Calculated properties

Compound & Symmetry & Functional & Result \\
\hline
SnB$_2$O$_3$F$_2$ & P31m & rVV10 & single-crystal elastic constant C13 21.18 GPa; single-crystal elastic constant C33 76.44 GPa; single-crystal elastic constant C44 30.43 GPa; polycrystalline Poisson's ratio ν (Hill average) 0.213 \\
TaNiGa & I4mm & DFT-PBEsol & single-crystal elastic constant C13 165.6 GPa; single-crystal elastic constant C33 246.5 GPa; single-crystal elastic constant C44 120.9 GPa; polycrystalline Poisson's ratio ν (Hill average) 0.323; polycrystalline longitudinal sound velocity 4.919 km s⁻¹; polycrystalline transverse sound velocity 2.517 km s⁻¹ \\